Q: What does HSE06-D3(BJ)//r2SCAN+rVV10 give for the reaction Hf* + 2 Zn(CH3)2(g) → [2 Zn in Hf's place]* + Hf(CH3)4(g) at a top Hf atom (originally bonded to 6 O) on bare monoclinic HfO2(-111) (1.31 nm² cell) (remark: not checked against measurements)?
A: The ΔE_rxn of the conversion is 4.73 eV.

Q: What does r2SCAN give for the Fe_In defect in zinc-blende indium phosphide [F-43m] (neutral defect with 5 unpaired electrons)?
A: The off-center displacement of Fe is 0.00 Å.